At the r²SCAN ΔSCF on r²SCAN+rVV10 geometries level, a surface Al atom (bonded to 3 N, and to N of the adsorbate; 1.6 Å below the adsorbate-free surface's top heavy atom; one of 2 alike) beside intact adsorbed Hf(NMe2)4 on AlN(0001), with three F for every four top Al atoms (coverage 1.00 per nm²) (remark: its lab check passed, but had no case like this; the slab has an unscreened polarization field; partly dissociated, with a bond stretched by over 18%; the slab's own field lowers the top's lines by roughly 0.55 eV against the substrate's; a bond of the surface opens) shows an E_B(Al 2p3/2) − E_B(substrate Al 2p3/2) of 0.05 eV and an initial-state contribution to the Al 2p3/2 core-level shift relative to the substrate peak of 0.05 eV.